BaCaGa3 (#63); r2SCAN meta-GGA; C44 23.4 GPa; C55 26.5 GPa; C66 27.2 GPa
YHf2Co3 (#123); r2SCAN meta-GGA; C11 236 GPa; C12 74.9 GPa; C13 64.7 GPa; C33 248 GPa; C44 64.1 GPa; C66 72.8 GPa
C8H7CoN3O2S2 (#2); r2SCAN+rVV10; C44 2.6 GPa; C55 3.1 GPa; C66 6.0 GPa; C14 0.2 GPa; C15 2.1 GPa; C16 -2.9 GPa
AgMgAsO4 (I-4); r2SCAN meta-GGA; C11 89.3 GPa; C12 53.2 GPa; C13 58.6 GPa; C33 71.7 GPa; C44 17.1 GPa; C66 19.2 GPa
Ca(VO)2(PO4)2·4H2O (#1); r2SCAN+U; C45 -0.2 GPa; C46 2.9 GPa; C56 1.4 GPa
Ba3Fe2Ge4O14 (C2); r2SCAN+U; C11 145 GPa; C12 66.5 GPa; C13 67.8 GPa; C22 109 GPa; C23 77.0 GPa; C33 160 GPa
monazite LaPO4; r2SCAN meta-GGA; C44 46.8 GPa; C55 44.6 GPa; C66 47.3 GPa; C15 -3.0 GPa; C25 -16.4 GPa; C35 -16.6 GPa
C18H12ClCu2N4O2 (Ama2); r2SCAN+rVV10; C44 1.6 GPa; C55 11.0 GPa; C66 1.7 GPa
C16H22O2 (#2); r2SCAN+rVV10; C11 16.6 GPa; C12 9.8 GPa; C13 4.4 GPa; C22 23.5 GPa; C23 7.4 GPa; C33 23.0 GPa
BaSr(SeO3)2 (#148); r2SCAN meta-GGA; C15 -3.5 GPa
Y3ZnGa (#63); r2SCAN meta-GGA; C44 53.5 GPa; C55 31.9 GPa; C66 53.0 GPa
In2Sn5 (R-3m); r2SCAN meta-GGA (remark: elastically unstable); C11 53.9 GPa; C12 45.1 GPa; C13 31.9 GPa; C33 46.9 GPa; C44 -2.2 GPa; C14 7.8 GPa
FeCoGe4 (#140); r2SCAN meta-GGA; C11 241 GPa; C12 30.2 GPa; C13 67.4 GPa; C33 247 GPa; C44 35.3 GPa; C66 74.9 GPa
NaAgZr2F11 (P-1); r2SCAN meta-GGA; C44 26.2 GPa; C55 29.0 GPa; C66 33.2 GPa; C14 1.2 GPa; C15 -1.0 GPa; C16 -2.8 GPa
C14H18O3 (P1); r2SCAN+rVV10; C45 0.3 GPa; C46 -0.8 GPa; C56 2.6 GPa
Cr5B3 (#140); r2SCAN meta-GGA; C11 613 GPa; C12 144 GPa; C13 183 GPa; C33 558 GPa; C44 225 GPa; C66 208 GPa
La2Ni2Si (#71); r2SCAN meta-GGA; C11 143 GPa; C12 53.0 GPa; C13 81.6 GPa; C22 116 GPa; C23 44.4 GPa; C33 74.9 GPa
C12H13NOS (#4); r2SCAN+rVV10; C46 2.2 GPa
Pd(SeO3)2 (#14); r2SCAN meta-GGA; C46 8.6 GPa
ZnC4O4·2H2O (#15); r2SCAN meta-GGA; C44 12.6 GPa; C55 13.2 GPa; C66 15.6 GPa; C15 4.9 GPa; C25 0.6 GPa; C35 20.5 GPa
Ti10Si3Sb3 (#189); r2SCAN meta-GGA; C11 216 GPa; C12 133 GPa; C13 53.1 GPa; C33 253 GPa; C44 41.1 GPa
Pd2CuZn9 (P-1); r2SCAN meta-GGA; C44 64.0 GPa; C55 38.5 GPa; C66 39.2 GPa; C14 -3.1 GPa; C15 14.2 GPa; C16 4.2 GPa
Gd4Zr3O12 (#2); r2SCAN meta-GGA; C11 284 GPa; C12 132 GPa; C13 122 GPa; C22 234 GPa; C23 117 GPa; C33 247 GPa
ZrTiNi2Ge4 (#99); r2SCAN meta-GGA; C11 225 GPa; C12 93.0 GPa; C13 91.8 GPa; C33 185 GPa; C44 95.9 GPa; C66 99.2 GPa
chalconatronite (Na2Cu(CO3)2·3H2O); r2SCAN+rVV10; C11 63.3 GPa; C12 26.1 GPa; C13 24.6 GPa; C22 64.4 GPa; C23 32.6 GPa; C33 63.3 GPa
Zr2CSe (#160); r2SCAN meta-GGA; C11 293 GPa; C12 79.8 GPa; C13 95.2 GPa; C33 313 GPa; C44 124 GPa; C14 -2.1 GPa
NbVMn (Amm2); r2SCAN meta-GGA; C44 75.3 GPa; C55 70.1 GPa; C66 84.6 GPa
CaTi2Rh3 (#123); r2SCAN meta-GGA; C11 232 GPa; C12 78.5 GPa; C13 89.2 GPa; C33 206 GPa; C44 41.9 GPa; C66 50.7 GPa
TiIr6Al5 (#71); r2SCAN meta-GGA; C11 418 GPa; C12 195 GPa; C13 155 GPa; C22 319 GPa; C23 198 GPa; C33 415 GPa
Ba3Zn2As2P2 (#12); r2SCAN+rVV10; C11 98.3 GPa; C12 28.7 GPa; C13 22.2 GPa; C22 78.2 GPa; C23 37.7 GPa; C33 87.3 GPa
Ca3LaMg4 (#123); r2SCAN meta-GGA; C11 36.0 GPa; C12 26.3 GPa; C13 22.8 GPa; C33 37.1 GPa; C44 26.9 GPa; C66 30.0 GPa
CsCo(SO4)2 (P-1); r2SCAN+U; C24 -3.0 GPa; C25 -1.6 GPa; C26 2.8 GPa; C34 -0.9 GPa; C35 -0.2 GPa; C36 0.1 GPa